DFT (LDA) gives 2-manganese tetraphosphide (+2% equibiaxial strain in (010)) an energy relative to the unstrained cell of 14.12 meV/atom and a mean in-plane stress, positive in tension of 7.808 GPa.
CHGNet 0.3.0 (machine-learned potential) gives beta-tungsten trioxide in Pbcn, No. 60 (uniaxial strain ∥ [100]: +0.5%) an energy relative to the unstrained cell of 0.387 meV/atom and a uniaxial stress, positive in tension of 1.167 GPa.
DFT-r2SCAN predicts that ClHK2O in P21/m, No. 11 (uniaxial strain ∥ [001]: -1%) has an energy relative to the unstrained cell of 0.212 meV/atom and a uniaxial stress, positive in tension of -0.319 GPa.
DFT-r2SCAN predicts that Cd2O8Zr3 in C2/m, No. 12 (uniaxial strain ∥ [001]: -2.4%) has an energy relative to the unstrained cell of 4.096 meV/atom and a uniaxial stress, positive in tension of -3.438 GPa.
DFT-PBEsol gives AuCsSe2Zn in Cmme, No. 67 (shear strain of +2.25% between the [001] and [100] directions) an energy relative to the unstrained cell of 0.579 meV/atom and a shear stress of 0.293 GPa.
MACE-MPA-0 (machine-learned potential) gives Be2Cd2S3Se in R3m, No. 160 (-1.5% [1-100] uniaxial strain, lateral dimensions fixed) an energy relative to the unstrained cell of 1.386 meV/atom and a uniaxial stress, positive in tension of -1.430 GPa.
MACE-MPA-0+D3(BJ) (machine-learned potential) predicts that As2Ga3In2P3 in R3m, No. 160 (+1.5% equibiaxial strain in (11-20)) has an energy relative to the unstrained cell of 4.383 meV/atom and a mean in-plane stress, positive in tension of 1.967 GPa.
Stillinger-Weber (force field) gives Cd5SSe5Zn in R3, No. 146 (-1% equibiaxial strain in (0001)) an energy relative to the unstrained cell of 1.968 meV/atom and a mean in-plane stress, positive in tension of -1.207 GPa.
DFT-r2SCAN predicts that BeHgS3Zn in Imm2, No. 44 (+0.75% equibiaxial strain in (100)) has an energy relative to the unstrained cell of 0.996 meV/atom and a mean in-plane stress, positive in tension of 1.083 GPa.
MEAM (force field) predicts that aluminum nitride (AlN) (-2.25% equibiaxial strain in (11-20)) has an energy relative to the unstrained cell of 6.125 meV/atom and a mean in-plane stress, positive in tension of -3.683 GPa.
DFT-r2SCAN gives zirconium molybdate (ZrMo2O8) in Pmn21, No. 31 (-0.8% equibiaxial strain in (001)) an energy relative to the unstrained cell of 0.839 meV/atom and a mean in-plane stress, positive in tension of -0.936 GPa.
GFN1-xTB (tight binding) gives CGe4Si5 in I-4m2, No. 119 (shear strain of +3.6% between the [110] and [001] directions) an energy relative to the unstrained cell of 4.370 meV/atom and a shear stress of 1.922 GPa.